{"compound": "RuPtPdCu", "space_group": "F-43m", "method": "DFT-HSE06", "density of states within about 0.2 eV of the Fermi level [states/eV per atom]": 0.494, "spin polarisation near the Fermi level [%]": -49.75, "largest spin moment on one atom [μB]": 2.603}
{"compound": "K2Au2HfTe4", "space_group": "C222", "method": "WC", "remark": "doubtful: it includes the strain energy of another functional's geometry", "formation energy [eV per atom]": -0.6}